DFT results

Mg3P2 (P-3m1), +0.5% biaxial strain in the (0001) plane by DFT (PBEsol) => strain energy per atom 0.446 meV per atom, average in-plane normal stress (+ tensile, − compressive) 0.745 GPa
SnZrHf2O8 (P1), +1.6% uniaxial strain along [001] by r2SCAN meta-GGA => strain energy per atom 1.998 meV per atom, uniaxial tensile stress (negative in compression) 3.548 GPa
rock-salt BaS, -1% uniaxial strain along [001] by PET-MAD-S 1.6 (machine-learned potential) => strain energy per atom 0.998 meV per atom, uniaxial tensile stress (negative in compression) -0.991 GPa
MgScGaO4 (R3m), -1.6% biaxial strain in the (0001) plane by PET-OMAD-S (machine-learned potential) => strain energy per atom 5.353 meV per atom, average in-plane normal stress (+ tensile, − compressive) -4.900 GPa
GaAl2Sb3 (Imm2), +0.75% uniaxial strain along [010] by MACE-MPA-0 (machine-learned potential) => strain energy per atom 0.360 meV per atom, uniaxial tensile stress (negative in compression) 0.513 GPa
Na2Li3F5 (I4/mmm), -1.5% biaxial strain in the (001) plane by DFT (PBE) => strain energy per atom 1.404 meV per atom, average in-plane normal stress (+ tensile, − compressive) -1.763 GPa
GaIn2Sc2N5 (R3m), +1.5% biaxial strain in the (0001) plane, other dimensions held by PET-OMat-S+D3(BJ) (machine-learned potential) => strain energy per atom 7.514 meV per atom, average in-plane normal stress (+ tensile, − compressive) 6.685 GPa
zinc-blende SiGe, +2.4% biaxial strain in the (110) plane by DFT (PBE) => strain energy per atom 13.36 meV per atom, average in-plane normal stress (+ tensile, − compressive) 3.894 GPa